| Crystal | Space group | System | Functional | Result |
|---|---|---|---|---|
| Be12W | I4/mmm | neutral H interstitial, 52-atom cell | rVV10 | average DOS within approximately ±0.4 eV of the Fermi level 0.163 states/eV per atom |
| monoclinic BaCO3 | - | neutral C vacancy (V_C), 40-atom supercell, referenced to the pure elements | r2SCAN+rVV10 | E_f 6.86 eV |